We ran r2SCAN+rVV10 on Sn3Al2Zn3As8 (I-43m) and found that its formation energy is -0.29 eV/atom.
We ran r2SCAN on Ga36AsN35 (P3m1) and found that its net magnetic moment μ is 0.00 Bohr magnetons per atom.
We ran r2SCAN on W2InN3 (P-6m2) and found that its shear modulus is 117 GPa and its elastic modulus is 302 GPa.
When AgHgAl (P-3m1) is calculated with r2SCAN, the formation energy is 0.04 eV/atom.
We ran r2SCAN+rVV10 on a (0001)-oriented surface of diindium triselenide (P-3m1) and found that its ionization potential (IP) is 6.52 eV.
We ran r2SCAN on ThCaSi2 (C2/c) and found that its compression modulus is 75 GPa.
When MoLiO3 (P-1) is calculated with HSE06, the calculated minimum direct band gap is 2.23 eV and the calculated band gap including spin-orbit coupling is 2.21 eV.
We ran r2SCAN on Hf11NiO24 (P2) and found that its mass density is 9.33 g cm⁻³, its signed distance to the hull of all other phases (positive above) is 64 meV atom⁻¹ and its cohesive energy is 7.46 eV/atom.
We ran HSE06 on Cr3Nb9S16 (C2/m) and found that its calculated energy band gap is 0.00 eV.
We ran r2SCAN on W10Ge10Si9 (C2/m) and found that its mass density is 10.72 g cm⁻³, its signed distance to the hull of all other phases (positive above) is 70 meV atom⁻¹, its cohesive energy is 5.61 eV/atom and its electronic DOS g(EF) is 0.14 per eV per atom.
We ran r2SCAN on CdZnPBr (I212121) and found that its formation energy is -0.52 eV/atom.
We ran r2SCAN on Ir2AlO6 (P2_1/c) and found that its compression modulus is 267 GPa.
We ran PBEsol on Sc2Be3Si6O18 (P6/mcc) and found that its shear modulus is 66 GPa and its elastic modulus is 174 GPa.
We ran r2SCAN on W4Ti2ScC7 (R-3m) and found that its compression modulus is 320 GPa.
We ran r2SCAN on MgIrSn (F-43m) and found that its compression modulus is 115 GPa.
We ran the study of adsorption in HSE06+D4 (starting from r2SCAN's structures) on a (001)-oriented surface of AcBaSiO3N (Pnma) (remark: at this coverage) and found that its hydrogen adsorption energy E_ads at the HSE06-D4 level is 0.41 eV.
We ran r2SCAN on Ta36AuSi17C18 (P-6m2) and found that its net magnetic moment μ is 0.00 Bohr magnetons per atom.
We ran HSE06 on SrPtO3 (Pnma) and found that its calculated energy band gap is 3.62 eV.
We ran a fit to the RPA's screening (on r2SCAN's bands) on AlGaCu2Te4 (I-4) and found that its inverse screening length is 1.17 Å⁻¹.
When Pd3Zn10 (I-42m) (slab: large) is calculated with RPBE (remark: relaxed again to a volume 8% larger than its try's), the DFT-RPBE adsorption energy E_ads of H is 0.07 eV, the RPBE-calculated adsorption energy E_ads for CO is -0.64 eV and the H adsorption energy minus CO adsorption energy (RPBE) is 0.71 eV.
When a (100)-oriented surface of Ta3AuLa12O28 (P2/m) is calculated with r2SCAN (remark: may be polar), the surface formation energy is 1.25 J m⁻².
When Be3EuO4 (P-62c) is calculated with r2SCAN, the average volume per atom is 10.1 A^3/atom.
We ran PBEsol on Y3GeC (Pnma) and found that its compression modulus is 88 GPa.
When a (11-22)-oriented surface of Zn2Mg4As2Te3 (P6_3/mmc) is calculated with r2SCAN+rVV10, the surface formation energy is 0.72 J m⁻².